formula	symmetry	system	method	remark	result
triclinic Cu3Ge2Nb2O12	P-1	-	r2SCAN+U	-	volume 11.9 Å^3/atom
hexagonal InAlO3	P63/mmc	-	derived from a search for surface states (r2SCAN)	-	semilocal E_g(surface)/E_g(bulk) 61 %
Y6ThIr6	I4mm	-	r2SCAN	-	ρ_calc 11.33 g/cm3; energy relative to competing phases 97 meV per atom; E_coh 6.45 eV per atom; DOS at E_F 0.45 per eV per atom
wurtzite CdS	P63mc	P on S's site	r2SCAN+rVV10, against HSE06's band edges	-	depth of the defect's deepest level from the nearer band edge 0.86 eV; position of the defect's donor level below E_CBM 1.88 eV; defect acceptor level above the valence band edge 0.86 eV; classical capture barrier 1.40 eV; acceptor-related emission peak energy 1.14 eV
rhombohedral Ti2NbCd2N2	R3m	-	r2SCAN	-	shear modulus G 68 GPa; elastic modulus 176 GPa
orthorhombic BiSc6Se4	Cmcm	-	r2SCAN	-	volume 21.7 Å^3/atom
tetragonal Ni2RhAu2Zn3Ga	I4mm	-	r2SCAN	-	volume 13.6 Å^3/atom
orthorhombic ZnGaSbTe	Pmn21	-	r2SCAN+rVV10	-	bulk modulus B 53 GPa
tetragonal ZnAl2SnAs4	I-42m	(102) slab	r2SCAN	on (102), next to Al and As	r2SCAN activation energy for H2 dissociation from the gas phase 0.57 eV; dissociation barrier of adsorbed H2 (r2SCAN) 0.62 eV; H2 dissociation TS energy (r2SCAN) 0.57 eV; H2 dissociated-state energy with the fragments next to each other (r2SCAN meta-GGA) -0.43 eV
tetragonal Mg6Zn5In2Sb2O18F2	I-4	-	r2SCAN	-	shear modulus G 66 GPa; elastic modulus 171 GPa
monoclinic Sr2ZnO3	C2/c	(010) slab	r2SCAN	-	surface energy per unit area 0.92 J/m²
hexagonal Mo2Ru2N	P63/mmc	-	r2SCAN	-	shear modulus G 166 GPa; elastic modulus 424 GPa
orthorhombic CaGe2O5	Pbam	-	HSE06	-	computed band gap 4.88 eV
orthorhombic BaPbSnTeSe2	Pmn21	-	r2SCAN+rVV10	-	E_b (hydrogenic acceptor) 0.7 meV; a_B* of a hydrogen-like acceptor 120.7 angstrom; ionisation energy of a hydrogen-like donor 1.2 meV; effective donor Bohr radius a_D 75.2 angstrom; static dielectric constant for point-charge screening 77.4
tetragonal Cu16CdBe7SnSi7Te32	P-42m	-	HSEsol	-	ρ_calc 5.79 g/cm3; energy relative to competing phases 26 meV per atom
Hf2(CN2)N2	Immm	-	r2SCAN	-	volume 14.7 Å^3/atom
C15 ZrZn2	Fd-3m	-	the RPA on formation and cohesion (on r2SCAN's orbitals)	-	cohesive energy E_coh from ACFDT-RPA 3.00 eV per atom
cubic Ga32As31	P-43m	(110) slab	r2SCAN+rVV10	-	surface energy per unit area 0.78 J/m²
orthorhombic BaBiO2(IO3)	Cmc21	-	the Bethe-Salpeter equation (on r2SCAN's bands)	-	BSE-calculated electron–hole binding energy of the lowest-lying spin-singlet exciton 0.624 eV; E(first non-dark singlet) − E(S_1) 0.000 meV; ΔE_ST 231.8 meV
hexagonal ThIrGe	P63/mmc	-	r2SCAN	-	shear modulus G 29 GPa; elastic modulus 81 GPa
orthorhombic EuMn2AsN	Cmcm	(112) slab	r2SCAN	on (112), N next to Mn, H to N	NH3 dissociated-state energy with the fragments next to each other (r2SCAN meta-GGA) -1.57 eV
rhombohedral YScS3	R3c	(01-12) slab	r2SCAN	-	surface energy per unit area 0.62 J/m²
tetragonal Ag2O(SO4)2	I41md	-	r2SCAN	-	ΔE_f -0.78 eV per atom
hexagonal BaAuSi	P63/mmc	(11-24) slab	r2SCAN	-	surface energy per unit area 0.73 J/m²
monoclinic Pm2Zr2O7	P21	-	HSE06	4f levels left out	computed band gap 5.51 eV
Al4RhF15	R-3	-	r2SCAN	-	bulk modulus B 50 GPa
ScVGa4	I-4m2	-	r2SCAN	-	computed band gap 0.00 eV
monoclinic Rb3BO4	P21/c	(11-2) slab	r2SCAN	perhaps lowered by a distortion	surface energy per unit area 0.29 J/m²
rhombohedral Y17Zr20N40	R-3m	-	PBEsol	-	shear modulus G 106 GPa; elastic modulus 265 GPa
rhombohedral Cu6Ge	R-3m	(10-11) slab	r2SCAN	-	surface energy per unit area 1.47 J/m²
tetragonal KThIr3Si3	P4/nmm	-	r2SCAN+rVV10	-	ΔE_f -0.89 eV per atom
hexagonal CsNaLu2Te4	P63/mmc	-	HSE06	-	computed minimum direct energy gap 2.69 eV; computed band gap with SOC 1.57 eV